According to r²SCAN-L, a Pb atom occupying a Si lattice site (PbSi) in TcSi (P213, No. 198) (1/16 substitution) (remark: doubtful: it includes the strain energy of another functional's geometry) has a substitution energy E_sub of 3.42 eV.
According to rMS-RPBEl, a neutral missing Zr atom (VZr) in Sc2PbZrO6 (R3, No. 146) (70-atom simulation cell, with respect to the elemental phases) (remark: doubtful: it includes the strain energy of another functional's geometry) has a formation energy E_f of 11.61 eV.
According to DFT-HSE06, a Nb atom occupying a W lattice site (NbW) in WAl5 (P6322, No. 182) (1/6 substitution) has a DOS within ~0.4 eV of E_F of 0.137 states/eV per atom.
According to SevenNet-l3i5 (machine-learned potential), the (001) surface of Ti5Ru6Sb (Immm) (19.6 Å film) has a surface energy γ of 2.31 J/m2.
At the WC level, an Ag atom occupying a Cu lattice site (AgCu) (3-fold site) in Ca2LaCu4Si4 (C2/m, No. 12) (1/12 substitution) (remark: doubtful: it includes the strain energy of another functional's geometry) shows a substitution energy E_sub of 0.22 eV.
According to DFT-r2SCAN, the (110) surface of HfV2O6 (C2/m) (12.9 Å film) has a net magnetization of 0.22 Bohr magnetons per atom.
At the AM05 level, a neutral missing In atom (VIn) (site 2 of 5) in In5Ga2P3As4 (Cm, No. 8) (42 atoms per supercell) (remark: doubtful: the moment doesn't fit the electron count, so bands are partly filled on this k-mesh) shows a total magnetization of the cell of 0.561 Bohr magnetons and a maximum local spin moment of 0.198 Bohr magnetons.
At the DFT-PBEsol level, Ti2TaSn (P4/mmm, No. 123) shows a DOS within ~0.4 eV of E_F of 0.826 states/eV per atom.
At the DFT-PBEsol level, a Pt atom occupying an Ir lattice site (PtIr) in SrIr2Ge2 (I4/mmm, No. 139) (1/10 substitution) shows a substitution energy E_sub of -0.23 eV.
At the vdW-DF2 level, Te substituting for S (next to 2 S) in KTlS3 (Cc) (1 in 18) (remark: doubtful: it includes the strain energy of another functional's geometry) shows a substitution energy E_sub of 0.48 eV.
At the DFT (LDA) level, the (001) face of ScAgTe2 (P-421m, No. 113) (thickness t = 13.7 Å) shows an electron affinity χ of 4.51 eV.
According to PET-OMat-S (machine-learned potential), a Ga atom occupying an Al lattice site (GaAl) (site 5 of 5) in CoNiCu3Al5 (P4mm, No. 99) (1/20 substitution) has a substitution energy E_sub of 0.57 eV.
According to DFT-PBEsol, neutral antisite Cu on the Zr sublattice (CuZr) (20-fold site) in ZrCu3 (C2/m, No. 12) (36 atoms per supercell) has a DOS within ~0.4 eV of E_F of 0.806 states/eV per atom.
At the r²SCAN+SOC level, TaB2 (P-3m1, No. 164) shows a DOS within ~0.4 eV of E_F of 0.326 states/eV per atom.
According to r²SCAN+D3(BJ)-ATM, neutral interstitial H (H(i)) in Sc7GaN8 (C2/m, No. 12) (32-atom simulation cell, with respect to the elemental phases) has a formation energy E_f of 0.89 eV.
According to DFT-HSE06, the (010) face of TaMoN (Cm, No. 8) (thickness t = 7.3 Å) has an E_vac − E_F of 3.75 eV.
At the HSE12s level, Ba2Pt2Ga2SnPbGe2 (C2, No. 5) shows a mean atomic volume of 23.8 Å3/atom.
According to DFT-HSE06, Ca3SnGe5P6 (Cm) (remark: doubtful: it includes the strain energy of another functional's geometry) has a mixing energy relative to CaGe2P2 and CaSn2P2 in the R-3m structure of 5.701 meV atom⁻¹.
According to DFT-r2SCAN, ZnCd3Hg2S4Se2 (P1) has a formation energy from the elements of -0.61 eV per atom.
At the BEEF-vdW level, a Ga atom occupying a Zn lattice site (GaZn) (4-fold site) in Ba2Zn3In2 (C2/m, No. 12) (1/12 substitution) shows a DOS within ~0.4 eV of E_F of 0.714 states/eV per atom.
According to DFT-HSE06, Ni substituting for Pt in PtB (R-3m) (1 in 14) has a substitution energy E_sub of 0.40 eV.
At the mBEEF level, a Pb atom occupying a Ga lattice site (PbGa) (4-fold site) in BaGa4 (I4/mmm, No. 139) (1/20 substitution) shows a DOS within ~0.4 eV of E_F of 0.270 states/eV per atom.
At the DFT (LDA) level, Si4GeCSn2 (Pm) shows a DOS within ~0.4 eV of E_F of 0.159 states/eV per atom.
At the DFT-r2SCAN level, a neutral missing N atom (VN) in Ga2NAs (R3m, No. 160) (28-atom simulation cell, with respect to the elemental phases) shows a formation energy E_f of 0.50 eV.